Simulation summary

r2SCAN predicts that an H atom (neighbours Zn at 1.64 Å (which has 3 O), Zn at 1.68 Å (3 O); nearest O at 2.86 and 2.88 Å) at an O vacancy holding two H (charge +2; as one H on metal and a hydroxyl; the missing O was bonded to 4 Zn; nearest metals Zn at 1.8 Å, Zn at 2.1 Å, Zn at 2.7 Å, Zn at 2.9 Å and Ga at 3.5 Å) in amorphous phase of In-Ga-Zn-O with 1:3:6 cation stoichiometry (remark: such values missed their lab check, which had only other elements; a learned potential made the glass) has a C_Q(²H) of 0.065 MHz and a ηQ of 0.43.

ωB97M-V//ωB97X-D3(BJ) predicts that the product complex of the gas-phase protolysis PtF6 + CH3CH2OH → Pt(CH3CH2O)F5 + HF (triplet) (remark: not checked against measurements; strong spin-orbit coupling is left out) has a H − H(separated reactants) at 298 K of -202.2 kJ mol⁻¹.

rev-vdW-DF2 predicts that the band of the Hf-O stretch of OH bonded to Hf (one mode per cell) at the reacting site after the step O-HfCl3* + H2O → O-HfCl2(OH)* + HCl (earlier: HfCl4 binds at O-H and loses Cl as HCl) on α-cristobalite SiO2(101) with 4.9 single silanols per nm² (1.6 nm² cell) (remark: not checked against measurements; the product may have lower forms; less sure, as it couples to atoms that were held) has a surface-normal component of the infrared intensity per cell of 0.4 km/mol.

HSE06-D3(BJ)//r²SCAN+rVV10 predicts that the reaction N-H* + SiMe2(OMe)2 → N-SiMe2(OMe)* + MeOH (first ligand exchange) on (0001) surface of β-Si₃N₄ covered with NH₂ (6.0 nm⁻²) and NH (6.0 nm⁻²) (in-plane supercell area of 1.50 nm²) (remark: r2SCAN+rVV10 missed its lab check on barriers; a higher saddle may lie on the way) has an activation energy from the adsorbed state of 1.18 eV, a ΔETS (vs. separated reactants) of 0.57 eV, a reverse energy barrier from the product state before desorption of 1.03 eV and a maximum rise in energy from any state to a later one on the full reaction and desorption profile of 1.18 eV.

r2SCAN gives Cu_Si at the CoSi₂(111)/Ru(0001) coincidence interface (Si-terminated CoSi₂) (energetically preferred site, coverage of one solute per 0.86 nm², surface cells matched 7:13, misorientation 5.2°, Ru in-plane strains 2% and 2%) (remark: an idealized interface, with no sites tried inside the Ru) a d_min(Cu-Co) at the Cu solute of 2.38 Å, a d_min(Cu-Si) at the Cu solute of 2.58 Å, a d_min(Cu-Ru) at the Cu solute of 2.69 Å, a net Bader charge of the Cu solute of 0.06 e and a V_Vor(Cu solute) of 13.0 Å^3.

LAK on r²SCAN geometries gives Nb-substituted rutile GeO₂ (P42/mnm) ([Nb] = 2.2×10²¹ cm⁻³, 6.25% of Ge sites) (periodic neutral impurities, r2SCAN lattice of the undoped host, spin-orbit coupling neglected) (remark: not checked against measurements) an electron–dopant coupling strength (RMS matrix element × cell volume, Δk = 0.90 Å⁻¹, 1.89 eV from the CB edge) of 48 eV Å³.

rev-vdW-DF2//r²SCAN+rVV10 predicts that the removal of one surface atom as H2O(g) on HBr/Y₂O₃(111) (bixbyite phase, coverage 4.6 nm⁻², clean starting surface) (surface area of 1.94 nm² per cell) (remark: not checked against measurements; a rebuilt layer, which a real surface needn't reach; an upper bound) has a lowest-energy removal cost among the sites examined, any ligands taken off the surface of 1.33 eV.

r2SCAN predicts that an O atom (bonded to 3 Ga; 2.78 Å from the defect) at an O vacancy (charge 0; the missing O was bonded to 3 Ga; nearest metals Ga at 1.5 Å, Ga at 1.8 Å, Ga at 2.4 Å, Zn at 3.2 Å and Ga at 3.5 Å) in amorphous gallium-zinc oxide (5:1 Ga:Zn) (remark: such values missed their lab check; a learned potential made the glass) has a ¹⁷O quadrupolar coupling constant C_Q of 5.97 MHz and a ηQ of 0.12.

r²SCAN on r²SCAN+rVV10 geometries predicts that Br-doped HfS₂ (P3̅m1), 1.04% Br_S, 3.1×10²⁰ cm⁻³ (bulk layered host at its undoped r2SCAN+rVV10 lattice constants, regularly spaced neutral dopants, without spin-orbit effects) (remark: the same calculation in HSE06 missed its lab check) has a conductivity effective mass along c (pristine host, rigid-band model, same electron density) of 2.72 m0 and a free-carrier optical mass for light polarized perpendicular to c (rigid-band host, equal electron concentration) of 0.485 m0.

transition-state theory with Eckart tunneling on PBE0-D3(BJ)//ωB97X-D3(BJ) predicts that the gas-phase proton-transfer reaction SiH₃N(CH₃)₂ + CH₃CH(CH₃)OH → SiH₃OCH(CH₃)₂ + HN(CH₃)₂ (remark: the same calculation in ωB97M-V missed its lab check on rates) has a decadic logarithm of the reaction rate constant in cm³ per molecule per second at 100 °C in the high-pressure limit of -22.0, a decadic logarithm of the reaction rate constant in cm³ per molecule per second at 200 °C in the high-pressure limit of -20.8, a decadic logarithm of the reaction rate constant in cm³ per molecule per second at 300 °C in the high-pressure limit of -20.0 and a decadic logarithm of the reaction rate constant in cm³ per molecule per second at 400 °C in the high-pressure limit of -19.3.

r²SCAN+rVV10 predicts that zinc-blende-type AlN alloyed with Be and Ti at cation fractions of 16.7% and 16.7%, respectively (stress-free, Al₃₂Be₈Ti₈N₄₈ SQS supercell, one configuration) has a volume/cation of 20.54 Å^3.

rev-vdW-DF2 with HSE06 band edges gives the Pd interstitial in stibnite diantimony trisulfide (Δμi = 0 for all elements, relative to the elemental phases) (remark: a lower state may be missing; not checked against measurements) a formation energy (EF = Eg/2) of 0.38 eV and a preferred defect charge q with the electron chemical potential at mid-gap of 0.00 e.